When a neutral native lanthanum interstitial in BaLaBi (space group I4/mmm, No. 139) (30-atom simulation cell) is calculated with DFT-r2SCAN, the density of states within about 0.4 eV of the Fermi level is 1.004 states/eV per atom.
We ran DFT-PBEsol on a neutral selenium vacancy (next to 3 Cd and 1 Zn) in Cd₃Zn₂SSe₄ (space group Cm, No. 8) (30-atom simulation cell, with respect to the elemental phases) and found that its defect formation energy is 2.38 eV.
When a (100)-oriented Rb₄GaI₅ surface (space group I4, No. 79) (16.9-Å-thick slab) is calculated with SG4 (remark: doubtful: it includes the strain energy of another functional's geometry), the surface energy is 0.08 J/m².
When lead on the gallium site in Zr₄GaGe₇ (space group C2, No. 5) (1 out of 4) is calculated with SOGGA, the density of states within about 0.4 eV of the Fermi level is 0.241 states/eV per atom.
We ran DFT-HSE06 on ZrSiO4 (space group I41/amd) and found that its lattice constant a is 6.616 Å and its lattice constant c is 5.973 Å. Measurements on it find a = 6.604, c = 5.979 Å (zircon, powder, synthetic, undoped, X-ray diffraction).
We ran r2SCAN+D3(BJ) on Bi substituting for Nb (next to 3 S and 3 Se) in Nb2Sn2S7Se (space group P3m1) (1 in 6) and found that its substitution energy is 2.98 eV.
We ran DFT-r2SCAN on Hf substituting for Y in MgLa2Y (space group P4mm) (1 in 8) (remark: doubtful: the cells may differ in a second way, such as a distortion that only some of them made, so their differences needn't come from the stated change) and found that its density of states within about 0.4 eV of the Fermi level is 1.156 states/eV per atom.
When a neutral O vacancy (next to 5 Li and 1 Ta) in Li3TaO4 (space group C2/m) (48-atom cell) is calculated with DFT-r2SCAN, the largest spin moment on one atom is 0.203 μB.